At the PET-OMAD-S (machine-learned potential) level, Ta5Nb2N7 [P-6m2] shows an energy of formation of -1.36 eV per atom.
At the DFT-PBEsol level, AlGaGe4Sb2 [I-4] shows an energy of formation of 0.05 eV per atom.
According to DFT-HSE06, BaNiSn [P213] (remark: doubtful: it includes the strain energy of another functional's geometry) has an energy of formation of -0.49 eV per atom.
According to DFT-PBEsol, FeNi2 [P-62m] has an energy of formation of 0.00 eV per atom.
According to r²SCAN+D3(BJ), Ti8Ta [I4/mmm] has an energy of formation of 0.09 eV per atom.
According to DFT-r2SCAN, LaAl2C2 [P-3m1] has an energy of formation of -0.42 eV per atom.
According to DFT-PBEsol, Ca2RhAl3 [P63/mmc] has an energy of formation of -0.57 eV per atom.
According to r²SCAN+SOC, YIrZn [Cmcm] (remark: doubtful: it includes the strain energy of another functional's geometry) has an energy of formation of -0.73 eV per atom.
According to DFT (LDA), Li2TlAsSe4 [I-42m] has an energy of formation of -0.56 eV per atom.
According to DFT-PBEsol, Pd12SnBiAs2 [P2/m] has an energy of formation of -0.29 eV per atom.
At the DFT-PBEsol level, K2CdGeO4 [I-4] shows an energy of formation of -1.63 eV per atom.
At the r²SCAN+D3(BJ)-ATM level, beta-BiTaO4 shows an energy of formation of -2.44 eV per atom.
According to DFT-HSE06, BaIrAs2 [Cmcm] (remark: doubtful: it includes the strain energy of another functional's geometry) has an energy of formation of -0.83 eV per atom.
At the DFT-HSE06 level, Sr3IrN3 [P63/m] (remark: doubtful: it includes the strain energy of another functional's geometry) shows an energy of formation of -0.46 eV per atom.
At the DFT-PBEsol level, MnPd4Zn3 [Pmmm] shows an energy of formation of -0.46 eV per atom.
At the DFT-HSE06 level, Li4IrO5 [I4/m] (remark: doubtful: it includes the strain energy of another functional's geometry) shows an energy of formation of -1.39 eV per atom.
According to DFT (LDA), HgPtCl6 [C2/m] (remark: doubtful: it includes the strain energy of another functional's geometry) has an energy of formation of -0.70 eV per atom.
According to WC, Rh2Al5 [P63/mmc] (remark: doubtful: it includes the strain energy of another functional's geometry) has an energy of formation of -0.75 eV per atom.
At the LAK level, Ba2ZrTaO6 [Fm-3m] (remark: doubtful: it includes the strain energy of another functional's geometry) shows an energy of formation of -3.43 eV per atom.
At the r²SCAN+rVV10 level, Z phase (NbCrN) shows an energy of formation of -0.87 eV per atom.
At the DFT-r2SCAN level, an atomically thin sheet of NbS2 [R3m] (number of layers: 1) (remark: doubtful: it includes the strain energy of another functional's geometry) shows an energy of formation of -1.17 eV per atom.
At the DFT (LDA) level, In5Al2NP6 [Cm] (remark: doubtful: it includes the strain energy of another functional's geometry) shows an energy of formation of -0.29 eV per atom.
At the DFT-PBEsol level, Co3Cu4 [R3m] shows an energy of formation of 0.08 eV per atom.
According to PET-MAD-S 1.6 (machine-learned potential), Mg3Sc4Hf [P4/mmm] has an energy of formation of 0.00 eV per atom.
At the DFT-HSE06 level, KAcSeTe [R3m] shows an energy of formation of -1.86 eV per atom.
According to r²SCAN+D3(BJ), Cs3KH4S2Se2 [P1] (remark: doubtful: it includes the strain energy of another functional's geometry) has an energy of formation of -0.90 eV per atom.
According to DFT-PBEsol, CsLiPbSe2 [C2/m] has an energy of formation of -0.92 eV per atom.
At the vdW-DF3-opt2 level, KLiCu2Br4 [I222] (remark: doubtful: it includes the strain energy of another functional's geometry) shows an energy of formation of -1.13 eV per atom.
According to SevenNet-l3i5+D3(BJ) (machine-learned potential), Gd7RuI12 [R-3] has an energy of formation of -1.52 eV per atom.
According to DFT (LDA), In6NP3As2 [Cm] (remark: doubtful: it includes the strain energy of another functional's geometry) has an energy of formation of -0.14 eV per atom.
At the MACE-MPA-0 (machine-learned potential) level, ScPd5Ag2 [I4/mmm] shows an energy of formation of -0.45 eV per atom.
At the SevenNet-l3i5 (machine-learned potential) level, LiMn3Pt4Sn4 [P-43m] shows an energy of formation of -0.42 eV per atom.